First-principles data

Calculations on Cl at the Σ3(111)[1-10] coherent twin boundary in fcc Rh (substitutional at Rh site, 3.2 solute atoms/nm²) with DFT (r2SCAN) yield a smallest distance between an chlorine atom and any rhodium atom of 2.34 Å, a net atomic charge of the Cl solute from Bader analysis of -0.41 e and an additional expansion perpendicular to the boundary plane vs. the clean boundary of 0.08 Å.